Simulation summary

| compound | system | theory | remark | reaction energy of the conversion [eV] |
|---|---|---|---|---|
| (110) face of rutile SnO2 without adsorbates | reaction Sn* + 2 In(CH3)3(g) → [2 In in Sn's place, with 2 CH3 adsorbed]* + Sn(CH3)4(g) at a top Sn atom (originally bonded to 5 O), 1.29 nm^2 surface supercell | rev-vdW-DF2//r2SCAN+rVV10 | not checked against measurements; a state may be metastable; sensitive to the slab's thickness | -3.85 |